First-principles data

r2SCAN meta-GGA predicts that CaMg6ZnO8 (P4/mmm, No. 123) (at a temperature of 300 K) has a cubic forces at classical thermal displacements percent of harmonic of 13 and a four phonon percent of heat carrying phonons scattering of 11.

r²SCAN+rVV10 gives CsCd4As3 (P4/mmm, No. 123) (at a temperature of 300 K) a cubic forces at classical thermal displacements percent of harmonic of 27, a four phonon percent of heat carrying phonons scattering of 17 and a tunnelling percent of conductivity of 10.

r²SCAN+U predicts that infinite-layer SrFeO2 (at a temperature of 300 K) has a cubic forces at classical thermal displacements percent of harmonic of 17, a four phonon percent of heat carrying phonons scattering of 8 and a tunnelling percent of conductivity of 4.

r²SCAN+U gives VO(SeO3) (P21/c, No. 14) (at a temperature of 600 K) a cubic forces at classical thermal displacements percent of harmonic of 21, a four phonon percent of heat carrying phonons scattering of 23 and a tunnelling percent of conductivity of 28.

r2SCAN meta-GGA gives BaSm2O4 (Pnma) (at 300 K) a cubic forces at classical thermal displacements percent of harmonic of 16, a four phonon percent of heat carrying phonons scattering of 7 and a tunnelling percent of conductivity of 11.

r2SCAN meta-GGA predicts that CaMgP2O7 (P-1, No. 2) (at a temperature of 600 K) has a cubic forces at classical thermal displacements percent of harmonic of 18, a four phonon percent of heat carrying phonons scattering of 22 and a tunnelling percent of conductivity of 49.

r2SCAN meta-GGA predicts that Er3BeCrS7 (P63) (at 300 K) has a cubic forces at classical thermal displacements percent of harmonic of 17, a four phonon percent of heat carrying phonons scattering of 7 and a tunnelling percent of conductivity of 13.

r2SCAN meta-GGA gives pyrochlore Nd2Tc2O7 (at a temperature of 300 K) a cubic forces at classical thermal displacements percent of harmonic of 14, a four phonon percent of heat carrying phonons scattering of 12 and a tunnelling percent of conductivity of 11.

r2SCAN meta-GGA predicts that CaSc2S4 (Pnma, No. 62) (at a temperature of 300 K) has a cubic forces at classical thermal displacements percent of harmonic of 17, a four phonon percent of heat carrying phonons scattering of 13 and a tunnelling percent of conductivity of 12.

r2SCAN meta-GGA gives La2ScInO6 (P21/c, No. 14) (at a temperature of 600 K) a cubic forces at classical thermal displacements percent of harmonic of 22, a four phonon percent of heat carrying phonons scattering of 13 and a tunnelling percent of conductivity of 26.

r²SCAN+rVV10 predicts that CuZn2AlTe4 (I-42m, No. 121) (at a temperature of 300 K) has a cubic forces at classical thermal displacements percent of harmonic of 21, a four phonon percent of heat carrying phonons scattering of 17 and a tunnelling percent of conductivity of 1.

r2SCAN meta-GGA gives Ba2Sc2O5 (Ima2, No. 46) (at a temperature of 600 K) a cubic forces at classical thermal displacements percent of harmonic of 23, a four phonon percent of heat carrying phonons scattering of 16 and a tunnelling percent of conductivity of 32.

r²SCAN+U predicts that ZnFeGaO4 (Imma, No. 74) (at a temperature of 600 K) has a cubic forces at classical thermal displacements percent of harmonic of 22, a four phonon percent of heat carrying phonons scattering of 8 and a tunnelling percent of conductivity of 7.

r²SCAN+U gives Cu2InCrO4 (P-3m1) (at 600 K) a cubic forces at classical thermal displacements percent of harmonic of 25, a four phonon percent of heat carrying phonons scattering of 19 and a tunnelling percent of conductivity of 2.

r²SCAN+U predicts that SrVO3 (P21/m) (at 300 K) has a cubic forces at classical thermal displacements percent of harmonic of 16, a four phonon percent of heat carrying phonons scattering of 8 and a tunnelling percent of conductivity of 7.

r2SCAN meta-GGA gives Lu3ScO6 (R-3) (at 300 K) a cubic forces at classical thermal displacements percent of harmonic of 14, a four phonon percent of heat carrying phonons scattering of 3 and a tunnelling percent of conductivity of 3.

r²SCAN+U predicts that GaMoO4 (I41md, No. 109) (at a temperature of 300 K) has a cubic forces at classical thermal displacements percent of harmonic of 14, a four phonon percent of heat carrying phonons scattering of 4 and a tunnelling percent of conductivity of 4.

r2SCAN meta-GGA predicts that YbVO4 (I41/amd) (at 600 K) has a cubic forces at classical thermal displacements percent of harmonic of 19, a four phonon percent of heat carrying phonons scattering of 20 and a tunnelling percent of conductivity of 20.

r²SCAN+rVV10 gives CaAgBi (P63mc, No. 186) (at a temperature of 300 K) a cubic forces at classical thermal displacements percent of harmonic of 23, a four phonon percent of heat carrying phonons scattering of 15 and a tunnelling percent of conductivity of 4.

r²SCAN+rVV10 predicts that Li2HgGeSe4 (I-42m, No. 121) (at a temperature of 300 K) has a cubic forces at classical thermal displacements percent of harmonic of 23, a four phonon percent of heat carrying phonons scattering of 28 and a tunnelling percent of conductivity of 5.

r2SCAN meta-GGA predicts that CdBeS2 (Pmc21, No. 26) (at a temperature of 300 K) has a cubic forces at classical thermal displacements percent of harmonic of 19, a four phonon percent of heat carrying phonons scattering of 10 and a tunnelling percent of conductivity of 1.

r²SCAN+rVV10 gives YInTeSe (R3m) (at 300 K) a cubic forces at classical thermal displacements percent of harmonic of 23, a four phonon percent of heat carrying phonons scattering of 16 and a tunnelling percent of conductivity of 8.

r²SCAN+U predicts that MgFe2O4 (Fd-3m) (at 600 K) has a cubic forces at classical thermal displacements percent of harmonic of 23, a four phonon percent of heat carrying phonons scattering of 10 and a tunnelling percent of conductivity of 9.

r²SCAN+rVV10 gives Cu2MoS4 (P-42m) (at 300 K) a cubic forces at classical thermal displacements percent of harmonic of 17, a four phonon percent of heat carrying phonons scattering of 9 and a tunnelling percent of conductivity of 2.

r2SCAN meta-GGA gives Mn2ZrS4 (P4122, No. 91) (at a temperature of 300 K) a cubic forces at classical thermal displacements percent of harmonic of 21, a four phonon percent of heat carrying phonons scattering of 9 and a tunnelling percent of conductivity of 11.

r2SCAN meta-GGA predicts that YRhTeO6 (P-31c, No. 163) (at a temperature of 300 K) has a cubic forces at classical thermal displacements percent of harmonic of 13, a four phonon percent of heat carrying phonons scattering of 3 and a tunnelling percent of conductivity of 2.

r2SCAN meta-GGA gives otavite (CdCO3) (R-3c, No. 167) (at a temperature of 600 K) a cubic forces at classical thermal displacements percent of harmonic of 19, a four phonon percent of heat carrying phonons scattering of 28 and a tunnelling percent of conductivity of 20.

r2SCAN meta-GGA predicts that MoCr2Si6 (C222) (at 600 K) has a cubic forces at classical thermal displacements percent of harmonic of 16, a four phonon percent of heat carrying phonons scattering of 8 and a tunnelling percent of conductivity of 4.

r2SCAN meta-GGA predicts that Al7C3N3 (P63mc) (at 300 K) has a cubic forces at classical thermal displacements percent of harmonic of 13, a four phonon percent of heat carrying phonons scattering of 4 and a tunnelling percent of conductivity of 1.

r²SCAN+rVV10 predicts that BaAs2P (C2/m) (at 600 K) has a cubic forces at classical thermal displacements percent of harmonic of 26, a four phonon percent of heat carrying phonons scattering of 11 and a tunnelling percent of conductivity of 10.

r2SCAN meta-GGA gives SrGe3S4 (Pm, No. 6) (at a temperature of 600 K) a cubic forces at classical thermal displacements percent of harmonic of 28, a four phonon percent of heat carrying phonons scattering of 19 and a tunnelling percent of conductivity of 23.

r²SCAN+rVV10 predicts that Ba2Mn2Bi2O (P63/mmc, No. 194) (at a temperature of 300 K) has a cubic forces at classical thermal displacements percent of harmonic of 21, a four phonon percent of heat carrying phonons scattering of 12 and a tunnelling percent of conductivity of 3.